Crystal & Symmetry & Method & Remark & Enthalpy of mixing ΔH$_{mix}$ from the I4/mmm end members Ba$_{2}$IrO$_{4}$ and Sr$_{2}$IrO$_{4}$ [meV/atom] \\
\hline
BaSr$_{3}$Ir$_{2}$O$_{8}$ & Amm2 & r2SCAN & doubtful: the cell and its end members may not have kept one structure & 6.724 \\